DFT results

[PET-OMat-S (machine-learned potential)] SrLa4 (I4/mmm), (101) surface, 11.0 Å film: γ_surf = 0.6 J/m2
[PBEsol] SrPtAgGa2 (P4/nmm), (100) surface, 8.8 Å film: γ_surf = 1.0 J/m2
[HSE06] α-cristobalite beryllium fluoride(001) surface (P4₁2₁2, no. 92), 5.0 Å film: γ_surf = 0.7 J/m2
[PBEsol] Sr₂Sc₂Bi₂S(100) surface (I4/mmm, no. 139), 12.2 Å film: γ_surf = 0.7 J/m2
[r²SCAN] Sc₃Ag₂Ga₄(010) surface (C2/m, no. 12), 8.8 Å film: γ_surf = 1.3 J/m2
[OFR2] SrZn₃(11-20) surface (R-3m, no. 166), 8.6 Å film (remark: doubtful: it includes the strain energy of another functional's geometry): γ_surf = 0.9 J/m2
[r²SCAN] Ba₂AuSe(010) surface (Pmmn, no. 59), 13.1 Å film: γ_surf = 0.4 J/m2
[MACE-MPA-0 (machine-learned potential)] YPdNiIn(110) surface (F-43m, no. 216), 7.0 Å film: γ_surf = 0.9 J/m2
[LDA] Ca3Mg2Al7 (C2/m), (100) surface, 9.2 Å film (remark: doubtful: it includes the strain energy of another functional's geometry): γ_surf = 1.0 J/m2
[r²SCAN] MgPdF₆(10-10) surface (R-3, no. 148), 7.2 Å film: γ_surf = 1.3 J/m2
[r²SCAN] AlB2-type scandium diboride(10-11) surface, 8.5 Å film: γ_surf = 2.4 J/m2
[PBEsol] Ag₂ZrCl₆(0001) surface (R-3, no. 148), 5.8 Å film: γ_surf = 0.0 J/m2
[HSEsol] Ca₅Zn₄Ge(110) surface (P4/mmm, no. 123), 7.6 Å film (remark: doubtful: it includes the strain energy of another functional's geometry): γ_surf = 0.8 J/m2
[GAM] KGeNO(100) surface (Pca2₁, no. 29), 5.7 Å film (remark: doubtful: it includes the strain energy of another functional's geometry): γ_surf = 0.7 J/m2
[PBEsol] Ba9Ga4 (I4/m), (101) surface, 10.4 Å film: γ_surf = 0.4 J/m2
[r2SCAN+SOC] Ba₅Ag(101) surface (P4/mmm, no. 123), 8.1 Å film: γ_surf = 0.4 J/m2